Q: What does r2SCAN with half a core hole give for an O atom (neighbours Ga at 1.85 Å (which has 4 O), Ga at 1.94 Å (5 O), Ga at 1.99 Å (4 O), Ga at 2.25 Å (5 O)) in amorphous ternary oxide containing gallium and zinc in a mole ratio of 2 to 1 (no defects, quench #4, broadening = 1 eV, energy calibrated to expt. ZnO peak) (remark: such values missed their lab check; a learned potential made the glass)?
A: The onset of the O K-edge absorption (where the cross-section reaches 0.25 Mb) is 533.08 eV, the centroid of the O K-edge absorption (over 528 to 548 eV) is 539.49 eV, the peak energy of the O K-edge absorption (1st of 4 peaks) is 535.1 eV, the peak energy of the O K-edge absorption (2nd of 4 peaks) is 538.1 eV, the peak energy of the O K-edge absorption (3rd of 4 peaks) is 539.8 eV and the peak energy of the O K-edge absorption (4th of 4 peaks) is 545.0 eV.

Task: estimate the r2SCAN ΔSCF on r2SCAN+rVV10 geometries result for an O atom (bonded to C, and to Ti of the surface) of intact adsorbed acetic acid on pristine anatase TiO2(101) (surface coverage 0.86 nm⁻²) (remark: not checked against measurements).
Answer: core-level O 1s binding-energy shift (relative to O bonded to C in gaseous AcOH) -0.26 eV, initial-state part of the O 1s shift (relative to O bonded to C in gaseous AcOH) 1.50 eV and final-state (screening) part of the O 1s shift (relative to O bonded to C in gaseous AcOH) -1.76 eV

Task: estimate the DFT-HSE06 result for interstitial Pd in rhombohedral BaTiO3 in R3m (with the pure elements as reservoirs) (remark: a lower state may be missing; a hybrid suits this metal reservoir poorly; not checked against measurements).
Answer: formation energy with Fermi level in mid gap 3.30 eV, most stable charge with Fermi level in mid gap 2 e, formation energy with Fermi level at valence band top (charge +4) -1.39 eV, formation energy with Fermi level at valence band top (charge +3) -1.14 eV, formation energy with Fermi level at valence band top (charge +2) -0.86 eV and formation energy with Fermi level at valence band top (charge 0) 5.32 eV

Q: What does LAK on r2SCAN geometries give for an O atom (bonded to 3 Ga; 2.69 Å from the defect) at an O vacancy holding one H (charge -1; as H on metal; the missing O was bonded to 2 Ga and 1 Zn; nearest metals Ga at 1.4 Å, Ga at 2.1 Å, Zn at 2.6 Å, Ga at 2.9 Å and Ga at 3.1 Å) in amorphous In-Ga-Zn-O (In:Ga:Zn = 1:2:1) (remark: such values missed their lab check; a learned potential made the glass; it may ionize in a larger cell; metals trap two of the electrons, and in HSE06 such forms are almost never as stable as charge +1)?
A: The quadrupole coupling C_Q of ¹⁷O is 5.82 MHz.

Q: What does r2SCAN molecular dynamics give for the arsenic recoil atom in ordered In0.5Ga0.5As (CuAu-ordered zinc blende structure, bonded to 2 Ga and 2 In, 144-atom cell at 0 K, kicked along [1 -0.15 -0.7], 42° from pointing at a bonded neighbour, on a line that passes 1.1 Å from the As atom 4.2 Å ahead, one trajectory after a recoil of 15.7 eV)?
A: The kinetic energy of the struck atom (at 61.71 fs) is 4.60 eV, the kinetic energy of the struck atom (at 89.68 fs) is 2.14 eV, the kinetic energy of the struck atom (at 133.34 fs) is 0.53 eV, the kinetic energy of the struck atom (at 200.84 fs) is 0.69 eV, the kinetic energy of the struck atom (at 304.04 fs) is 0.38 eV and the kinetic energy of the struck atom (at 451.29 fs) is 0.19 eV.

Task: estimate the optB88-vdW on rev-vdW-DF2 geometries result for an ordered monolayer of the amine C4H11N (R-NH2 → RNH2*, R = butyl) on pristine Pt(111) (3.75 molecules/nm², 1 per cell) (remark: this kind of calculation missed its lab check; such changes were mostly too negative; noisy by about 0.05 eV).
Answer: change in work function on coating -3.15 eV

Q: What does PBEsol on HSE06 geometries give for the (Zn_Sn + H_i) complex in cassiterite (SnO2) (charge 0, spin 1/2, about C1 symmetry, nucleus: Sn with 6 O at 2.05 to 2.08 Å, 4.8 Å from the atom with the most spin) (remark: the isotropic part lacks core polarization)?
A: The isotropic ¹¹⁹Sn hyperfine coupling a is 24.9 MHz and the axial ¹¹⁹Sn hyperfine coupling b (A∥ = a + 2b) is -0.36 MHz.

Task: estimate the DFT-HSE06 result for a Si dangling bond (backed by three C) with added NH2 near the interface of nitrided SiO2 on the polar faces of 4H-SiC (0.7 Å into the 4H-SiC from interface 1, the Si face, (0001), of 4H-SiC against nitrided SiO2) (remark: one site in one model; the passivant also bonds to other atoms; its rebonding leaves an atom further out short of a bond; its depth differs with its charge).
Answer: net spin moment (charge state +2) 0.00 μB

Q: What does r2SCAN+rVV10 give for the band of the C-H stretch of CH3 bonded to Al and Ru (one mode per cell) at the reacting site after the step AlMe3 → AlMe2* + Me* on bare Ru(0001) surface (1.0 nm² surface cell) (remark: such values missed their lab check in r2SCAN+rVV10; the product may have lower forms)?
A: The harmonic wavenumber is 2977 cm-1, the anharmonic wavenumber (Morse estimate) is 2844 cm-1 and the harmonic wavenumber with D in place of H is 2193 cm-1.

Task: estimate the LDA on r2SCAN+rVV10 geometries result for a free-standing (101) slab of polar orthorhombic (Pca21) HfO2 with 8 cation layers (P ∥ c, 3 HCl(ads) per face, 36 Å² cell) (remark: not checked against measurements; it may have no barrier to the lower form; sensitive to the arrangement of H; only metastable).
Answer: vacuum level at the polarization's positive face minus that at its negative face -0.54 eV

Q: What does r2SCAN+rVV10 give for the etch step (*O)3SiF + HCl(g) + NH3(g) → (*O)2SiClF + *OH + NH3(g) (HCl breaking the Si-O back bond, with NH3 as the proton's relay) on α-cristobalite SiO2(101) with 4.9 single silanols per nm² (1.63 nm² cell) (remark: this method missed its lab check on barriers; a higher saddle may lie on the way; a proton is already shared or passed in the adsorbed state; the saddle covers only a later part of the step)?
A: The activation barrier (from the adsorbed state) is 2.07 eV.

Task: estimate the DFT-r2SCAN result for an O atom (bonded to 1 In and 2 Ga; to 2 In and 2 Ga without the defect; 2.67 Å from the defect) at an O vacancy (charge 0; the missing O was bonded to 3 In and 1 Ga; nearest metals In at 1.7 Å, Ga at 1.8 Å, In at 2.2 Å, In at 2.6 Å and Ga at 3.0 Å) in amorphous In-Ga oxide (In:Ga = 1:1) (remark: such values missed their lab check; a learned potential made the glass; the sign means little, as η is near 1).
Answer: quadrupole coupling C_Q of ¹⁷O 4.05 MHz and field-gradient asymmetry η 0.94